Calculated properties

TASK on r2SCAN geometries run on InP (F-43m) with Hf replacing 3.12% of the In atoms (6.1×10²⁰ cm⁻³), periodically repeated neutral impurity, at the pure host's r2SCAN+rVV10 lattice constants, SOC not included (remark: not checked against measurements; one dopant per cell can't show mixed charge states) finished: free carriers per dopant in the host bands = 0.00
LAK on r2SCAN geometries run on Ce_Sn-doped Zn2SnO4 (P4122) at 6.25% Sn-site occupancy, 7.7×10²⁰ cm⁻³, periodic charge-neutral doping, pristine r2SCAN lattice constants, SOC not included (remark: not checked against measurements) finished: free carriers per dopant in the host bands = 0.00
r2SCAN on r2SCAN+rVV10 geometries run on 2H-MoS2 (P63/mmc) with Cl on 1.56% of the S sites (5.8×10²⁰ cm⁻³), bulk layered crystal, periodic array of neutral dopants, at the undoped r2SCAN+rVV10 lattice, site symmetry m, no spin-orbit coupling (remark: not checked against measurements; another form is close in energy, and other methods may prefer it; one dopant per cell can't show mixed charge states) finished: free carriers per dopant in the host bands = 0.00
TASK on r2SCAN+rVV10 geometries run on 2H-WS2 (P63/mmc) with C on 2.08% of the S sites (7.7×10²⁰ cm⁻³), bulk layered crystal, periodic array of neutral dopants, at the undoped r2SCAN+rVV10 lattice, no spin-orbit coupling (remark: not checked against measurements; one dopant per cell can't show mixed charge states) finished: free carriers per dopant in the host bands = 0.00
HSE06 on r2SCAN geometries run on rutile-phase GeO2 (space group P42/mnm) with 6.25% of the Ge atoms replaced by Ti (2.2×10²¹ cm⁻³), periodic charge-neutral doping, pristine r2SCAN lattice constants, SOC not included (remark: not checked against measurements) finished: free carriers per dopant in the host bands = 0.00, calculated EC − EV of the undoped host = 3.719 eV, calculated eigenvalue gap between occupied and empty bands of the doped system on the k-mesh used = 3.977 eV
TASK on r2SCAN geometries run on V-substituted 4H-SiC (P63mc, 6.25% of Si atoms replaced, dopant density 3.0×10²¹ cm⁻³), periodic array of neutral dopants, site beside 4 C (quasi-cubic), at the undoped r2SCAN lattice, no spin-orbit coupling (remark: not checked against measurements; one dopant per cell can't show mixed charge states) finished: free carriers per dopant in the host bands = 0.00
TASK on r2SCAN geometries run on InAs (F-43m) with Sb replacing 3.12% of the As atoms (5.6×10²⁰ cm⁻³), periodically repeated neutral impurity, at the pure host's r2SCAN+rVV10 lattice constants, SOC not included (remark: not checked against measurements) finished: free carriers per dopant in the host bands = 0.00
LAK on r2SCAN geometries run on InP (F-43m) with a substitutional antimony concentration of 1.2×10²¹ cm⁻³ (6.25% of the phosphorus sublattice), periodically repeated neutral impurity, at the pure host's r2SCAN+rVV10 lattice constants, SOC not included (remark: not checked against measurements) finished: free carriers per dopant in the host bands = 0.00
LAK on r2SCAN geometries run on InAlP2 (P-4m2) with a substitutional C concentration of 3.4×10²⁰/cm³ (3.12% of In lattice sites), chemically ordered alloy, neutral supercell dopants, host r2SCAN lattice constants, m site symmetry, SOC neglected (remark: not checked against measurements; another form is close in energy, and other methods may prefer it; one dopant per cell can't show mixed charge states) finished: free carriers per dopant in the host bands = 0.00
HSE06 on r2SCAN geometries run on P63mc AlN containing 1.3×10²¹ cm⁻³ of Sb_N substitutional defects (2.78% of N sites), periodic charge-neutral doping, pristine r2SCAN lattice constants, SOC not included (remark: not checked against measurements) finished: free carriers per dopant in the host bands = 0.00, calculated EC − EV of the undoped host = 5.582 eV
TASK on r2SCAN geometries run on P63mc GaN containing 2.7×10²¹ cm⁻³ of Y_Ga substitutional defects (6.25% of Ga sites), periodic charge-neutral doping, pristine r2SCAN lattice constants, SOC not included (remark: not checked against measurements) finished: free carriers per dopant in the host bands = 0.00
TASK on r2SCAN geometries run on silicon (space group Fd-3m) substitutionally doped with titanium to 7.7×10²⁰ atoms/cm³ (1.56 atomic percent), periodic charge-neutral doping, pristine r2SCAN lattice constants, SOC not included (remark: not checked against measurements) finished: free carriers per dopant in the host bands = 0.00
HSE06 on r2SCAN geometries run on InGaZnO4 (R3m) with P on 11.1% of the In sites (1.4×10²¹ cm⁻³), crystal with Ga and Zn in separate layers, periodic array of neutral dopants, at the undoped r2SCAN lattice, site symmetry m, no spin-orbit coupling (remark: not checked against measurements; another form is close in energy, and other methods may prefer it; one dopant per cell can't show mixed charge states) finished: free carriers per dopant in the host bands = 0.00
LAK on r2SCAN geometries run on GaAs (F-43m) with Tl on 1.56% of the Ga sites (3.4×10²⁰ cm⁻³), periodic array of neutral dopants, at the undoped r2SCAN lattice, no spin-orbit coupling (remark: not checked against measurements) finished: free carriers per dopant in the host bands = 0.00